{"compound": "Hf-substituted wurtzite Zn0.67Mg0.33O (cation-site fraction 4.17%) with compensating cation vacancies (cation-site fraction 4.17%)", "system": "zero pressure, one Zn28Mg16Hf2O48 SQS", "method": "r2SCAN", "remark": "not checked against measurements", "electromechanical coupling kt² [%]": 17.1}
{"compound": "wurtzite AlN with Ca on 18.8% of the cation sites and compensating vacancies on 6.25% of the N sites", "system": "zero pressure, one Al39Ca9N45 SQS", "method": "PBEsol", "remark": "the same calculation in r2SCAN+rVV10 missed its lab check", "electromechanical coupling kt² [%]": 6.2}
{"compound": "wurtzite Al0.75Sc0.25N doped with 8.33% B on the cation sites", "system": "(0001) film, biaxial strain ε = +3%, one quasi-random cation arrangement in an Al32Sc12B4N48 cell", "method": "r2SCAN+rVV10", "remark": "this method missed its lab check", "electromechanical coupling kt² [%]": 31.0}
{"compound": "wurtzite Al0.67Sc0.33N carrying Zn on the cation sublattice at 8.33% site occupancy and O on the anion sublattice at 8.33% site occupancy", "system": "zero pressure, one Al28Sc16Zn4N44O4 SQS", "method": "PBEsol", "remark": "the same calculation in r2SCAN+rVV10 missed its lab check", "electromechanical coupling kt² [%]": 27.9}
{"compound": "Ge-substituted wurtzite Al0.75Sc0.25N (cation-site fraction 6.25%) with compensating cation vacancies (cation-site fraction 2.08%)", "system": "zero pressure, one Al32Sc12Ge3N48 SQS", "method": "PBEsol", "remark": "the same calculation in r2SCAN+rVV10 missed its lab check", "electromechanical coupling kt² [%]": 16.9}
{"compound": "magnesium- and tungsten-codoped wurtzite AlN, with 25% and 8.33% of cation sites occupied, respectively", "system": "zero pressure, one Al32Mg12W4N48 SQS", "method": "LDA", "remark": "the same calculation in r2SCAN+rVV10 missed its lab check; the gap is narrow, which makes responses unsure", "electromechanical coupling kt² [%]": 14.5}
{"compound": "wurtzite GaN doped with 50% Sc on the cation sites", "system": "(0001) film, biaxial strain ε = -2%, one quasi-random cation arrangement in a Ga24Sc24N48 cell", "method": "r2SCAN+rVV10", "remark": "not checked against measurements", "electromechanical coupling kt² [%]": 11.7}
{"compound": "lithium- and titanium-codoped wurtzite GaN, with 2.08% and 4.17% of cation sites occupied, respectively", "system": "zero pressure, one Ga45Ti2LiN48 SQS", "method": "PBEsol", "remark": "not checked against measurements", "electromechanical coupling kt² [%]": 1.7}
{"compound": "wurtzite Al0.83Sc0.17N doped with 4.17% Y on the cation sites", "system": "zero pressure, one Al38Sc8Y2N48 SQS", "method": "LDA", "remark": "the same calculation in r2SCAN+rVV10 missed its lab check", "electromechanical coupling kt² [%]": 14.8}
{"compound": "Sc-doped wurtzite AlN (25% of cations replaced), dopants in full columns along [0001]", "system": "no applied stress or strain, modeled with an Al36Sc12N48 cell", "method": "r2SCAN+rVV10", "remark": "this method missed its lab check", "electromechanical coupling kt² [%]": 15.2}
{"compound": "wurtzite Al0.75Sc0.25N doped with 16.7% Y on the cation sites", "system": "(0001) film, biaxial strain ε = -1%, one quasi-random cation arrangement in an Al28Sc12Y8N48 cell", "method": "LDA", "remark": "the same calculation in r2SCAN+rVV10 missed its lab check", "electromechanical coupling kt² [%]": 20.9}
{"compound": "wurtzite AlN with Zn on 16.7% of the cation sites and Ti on 16.7% of the cation sites", "system": "stress-free, one quasi-random Al32Zn8Ti8N48 cell", "method": "LDA", "remark": "the same calculation in r2SCAN+rVV10 missed its lab check", "electromechanical coupling kt² [%]": 9.1}
{"compound": "wurtzite GaN doped with 8.33% Sc on the cation sites", "system": "(0001) film, biaxial strain ε = -2%, one quasi-random cation arrangement in a Ga44Sc4N48 cell", "method": "r2SCAN", "remark": "not checked against measurements", "electromechanical coupling kt² [%]": 0.9}
{"compound": "wurtzite ZnO doped with 58.3% Mg on the cation sites", "system": "zero pressure, one Mg28Zn20O48 SQS", "method": "PBEsol", "remark": "not checked against measurements", "electromechanical coupling kt² [%]": 16.6}
{"compound": "wurtzite GaN doped with 16.7% Y on the cation sites", "system": "(0001) film, biaxial strain ε = -1%, one quasi-random cation arrangement in a Ga40Y8N48 cell", "method": "r2SCAN+rVV10", "remark": "not checked against measurements", "electromechanical coupling kt² [%]": 3.8}
{"compound": "wurtzite Zn0.67Mg0.33O with S on 2.08% of the anion sites", "system": "stress-free, one quasi-random Zn32Mg16O47S cell", "method": "LDA", "remark": "not checked against measurements", "electromechanical coupling kt² [%]": 12.2}
{"compound": "La-doped wurtzite AlN (8.33% of cations replaced), dopants in full columns along [0001]", "system": "no applied stress or strain, modeled with an Al44La4N48 cell", "method": "r2SCAN+rVV10", "remark": "this method missed its lab check", "electromechanical coupling kt² [%]": 2.9}
{"compound": "Hf-substituted wurtzite ZnO (cation-site fraction 4.17%) with compensating cation vacancies (cation-site fraction 4.17%)", "system": "zero pressure, one Zn44Hf2O48 SQS", "method": "r2SCAN", "remark": "not checked against measurements", "electromechanical coupling kt² [%]": 5.9}
{"compound": "wurtzite Al0.83Sc0.17N doped with 4.17% La on the cation sites", "system": "zero pressure, one Al38Sc8La2N48 SQS", "method": "r2SCAN", "remark": "the same calculation in r2SCAN+rVV10 missed its lab check", "electromechanical coupling kt² [%]": 9.3}
{"compound": "Ge-substituted wurtzite Al0.67Sc0.33N (cation-site fraction 6.25%) with compensating cation vacancies (cation-site fraction 2.08%)", "system": "zero pressure, one Al28Sc16Ge3N48 SQS", "method": "HSE06", "remark": "the same calculation in r2SCAN+rVV10 missed its lab check", "electromechanical coupling kt² [%]": 21.6}
{"compound": "calcium- and titanium-codoped wurtzite AlN, with 4.17% and 4.17% of cation sites occupied, respectively", "system": "zero pressure, one Al44Ca2Ti2N48 SQS", "method": "r2SCAN", "remark": "the same calculation in r2SCAN+rVV10 missed its lab check", "electromechanical coupling kt² [%]": 7.6}
{"compound": "wurtzite Al0.67Sc0.33N doped with 16.7% In on the cation sites", "system": "zero pressure, one Al24Sc16In8N48 SQS", "method": "LDA", "remark": "the same calculation in r2SCAN+rVV10 missed its lab check", "electromechanical coupling kt² [%]": 20.3}
{"compound": "wurtzite AlN doped with 16.7% Gd on the cation sites", "system": "(0001) film, biaxial strain ε = +2%, one quasi-random cation arrangement in an Al40Gd8N48 cell", "method": "LDA", "remark": "the same calculation in r2SCAN+rVV10 missed its lab check", "electromechanical coupling kt² [%]": 14.6}
{"compound": "wurtzite AlN with Gd on 4.17% of the cation sites", "system": "stress-free, one quasi-random Al46Gd2N48 cell", "method": "r2SCAN", "remark": "the same calculation in r2SCAN+rVV10 missed its lab check", "electromechanical coupling kt² [%]": 6.8}
{"compound": "magnesium- and silicon-codoped wurtzite Al0.75Sc0.25N, with 4.17% and 4.17% of cation sites occupied, respectively", "system": "zero pressure, one Al32Sc12Si2Mg2N48 SQS", "method": "PBEsol", "remark": "the same calculation in r2SCAN+rVV10 missed its lab check", "electromechanical coupling kt² [%]": 18.2}
{"compound": "zinc- and molybdenum-codoped wurtzite GaN, with 12.5% and 4.17% of cation sites occupied, respectively", "system": "zero pressure, one Ga40Zn6Mo2N48 SQS", "method": "PBEsol", "remark": "not checked against measurements; the gap is narrow, which makes responses unsure", "electromechanical coupling kt² [%]": 1.5}
{"compound": "wurtzite AlN doped with 16.7% Er on the cation sites", "system": "zero pressure, one Al40Er8N48 SQS", "method": "PBEsol", "remark": "the same calculation in r2SCAN+rVV10 missed its lab check", "electromechanical coupling kt² [%]": 11.4}
{"compound": "wurtzite AlN with In on 25% of the cation sites, with the dopants filling adjacent basal planes in turn", "system": "stress-free, Al36In12N48 cell", "method": "LDA", "remark": "the same calculation in r2SCAN+rVV10 missed its lab check", "electromechanical coupling kt² [%]": 4.7}
{"compound": "beryllium- and tin-codoped wurtzite GaN, with 12.5% and 12.5% of cation sites occupied, respectively", "system": "zero pressure, one Ga36Be6Sn6N48 SQS", "method": "HSE06", "remark": "not checked against measurements", "electromechanical coupling kt² [%]": 2.0}
{"compound": "beryllium- and titanium-codoped wurtzite AlN, with 8.33% and 8.33% of cation sites occupied, respectively", "system": "zero pressure, one Al40Be4Ti4N48 SQS", "method": "LDA", "remark": "the same calculation in r2SCAN+rVV10 missed its lab check", "electromechanical coupling kt² [%]": 10.4}
{"compound": "Y-substituted wurtzite ZnO (cation-site fraction 8.33%) with compensating cation vacancies (cation-site fraction 4.17%)", "system": "zero pressure, one Zn42Y4O48 SQS", "method": "LDA", "remark": "not checked against measurements; functionals disagree widely", "electromechanical coupling kt² [%]": 5.8}
{"compound": "wurtzite GaN carrying Zn on the cation sublattice at 8.33% site occupancy and O on the anion sublattice at 8.33% site occupancy", "system": "zero pressure, one Ga44Zn4N44O4 SQS", "method": "PBEsol", "remark": "not checked against measurements", "electromechanical coupling kt² [%]": 1.6}